Calculated properties

RPBE on rescaled r2SCAN geometries run on cubic Co1 Si2 (space group No. 225), B at a vacancy trap on the Co sublattice, 8-fold Si-coordinated B, relative to the defect-free host, chemical potentials of α-rhombohedral B and pure Co (remark: not checked against measurements) finished: solution energy E_sol excluding zero-point energy = 1.54 eV
DFT (r2SCAN) run on Co substituting for Al at the coincidence interface of Al-terminated θ-CuAl2(001) with O-terminated α-quartz SiO2(0001), substituting for Al 1.8 Å from the interface plane, one solute atom per 1.08 nm², matched at 3:5 surface cells, rotated by 15°, SiO2 strained by 3.5% and -0.4% (remark: not checked against measurements; an idealized interface, with no sites tried inside the SiO2; the partner has distorted; may depend strongly on the coverage; the solute relaxes over 1 Å off that site) finished: impurity segregation energy with respect to a substitutional lattice site in bulk CuAl2 (negative if bound) = -1.04 eV
DFT (r2SCAN) run on amorphous Ga2O3, O atom (bonded to 4 Ga; to 3 Ga without the defect; 2.60 Å from the defect) at an O vacancy holding two H (charge +2; as one H on metal and a hydroxyl; the missing O was bonded to 3 Ga; nearest metals Ga at 1.8 Å, Ga at 1.8 Å, Ga at 2.3 Å, Ga at 2.9 Å and Ga at 3.3 Å) (remark: not checked against measurements; a learned potential made the glass; without the cell's charged background, about 0.2 eV higher per unit of positive charge; with the core hole its sign may differ) finished: initial-state O 1s core-level binding energy shift relative to the O average in the defect-free film = 0.62 eV, O 1s binding energy shift without final-state effects, relative to the same atom in the absence of the defect = 0.75 eV
ωB97M-V/SMD//B3LYP-D4 with 12 explicit outer waters and a learned potential's vibrations run on aqueous conversion of [CeF4(H2O)3]⁻ (capped trigonal prismatic, doublet) to [CeF4(H2O)4]⁻ (dodecahedral, doublet), stoichiometry completed with H₂O(l) (remark: not checked against measurements; unsure by about 10 kJ/mol) finished: standard Gibbs energy change at 25 °C = 9.0 kJ mol⁻¹